[binary-encounter-Bethe (BEB) theory on G0W0 levels//ωB97X-D3(BJ)] gaseous PbH4, name: lead tetrahydride (remark: not checked against measurements; too low, as an outer core shell is left out): total electron-impact ionization cross section at 100 eV = 5.45 Å², total electron-impact ionization cross section at 200 eV = 3.90 Å², total electron-impact ionization cross section at 500 eV = 2.11 Å², total electron-impact ionization cross section at 1000 eV = 1.24 Å²